Computed values

r2SCAN+rVV10 gives the band of the antisymmetric deformation of CH3 bonded to Si (6 modes per cell) at the reacting site after the step O-H* + SiMe3Cl → O-SiMe3* + HCl on amorphous SiO2 with 4.1 OH per nm² (1.5 nm² cell) (remark: such values missed their lab check in r2SCAN+rVV10; one small patch, and a learned potential made the glass; the product may have lower forms) an ω_harm (lowest mode of the band) of 1432 cm-1, a harmonic frequency ω of the band's highest-frequency mode of 1471 cm-1, a vibrational wavenumber (harmonic, probing field normal to the surface) of 1452 cm-1 and an infrared absorption wavenumber (harmonic approx., in-plane field) of 1459 cm-1.
r2SCAN+rVV10 predicts that the band of the rock of CH3 bonded to N (the lower in wavenumber of 2 such; 3 modes per cell) at the reacting site after the step O-H* + Hf(NEtMe)4 → O-Hf(NEtMe)3* + HNEtMe on Ge(100)-(2×1):H,OH (one of each per dimer, OH at the same end of every dimer in a row) (supercell cross-section 1.3 nm²) (remark: the product may have lower forms) has an ω_harm (lowest mode of the band) of 1107 cm-1 and a harmonic frequency ω of the band's highest-frequency mode of 1128 cm-1.
r2SCAN+rVV10 gives the band of the antisymmetric Ge-H stretch of GeH3 bonded to Ge (2 modes per cell) at the reacting site after the step GeH4(g) → GeH3* + H* (at neighbouring atoms of two dimers in one row (bare Ge and bare Ge)) on clean Si(001)-(2×1) surface (supercell cross-section 2.4 nm²) (remark: the product may have lower forms) an ω_harm (lowest mode of the band) of 2152 cm-1, a harmonic frequency ω of the band's highest-frequency mode of 2162 cm-1, a vibrational wavenumber (harmonic, probing field normal to the surface) of 2154 cm-1 and an infrared absorption wavenumber (harmonic approx., in-plane field) of 2159 cm-1.
r2SCAN+rVV10 gives the band of the bend of OH bonded to two Al and Hf (mixed with the skeletal bend at CH bonded to two C; the 3rd highest in wavenumber of 3 such; 3 modes per cell) at the reacting site after the step O-H* + Hf(MeCp)2Me(OMe) → O-Hf(MeCp)2(OMe)* + CH4 on hydroxyl-terminated α-Al2O3(0001) (15.3 μ-OH/nm²) (supercell cross-section 1.4 nm²) (remark: such values missed their lab check in r2SCAN+rVV10; the product may have lower forms) an ω_harm (lowest mode of the band) of 855 cm-1 and a harmonic frequency ω of the band's highest-frequency mode of 868 cm-1.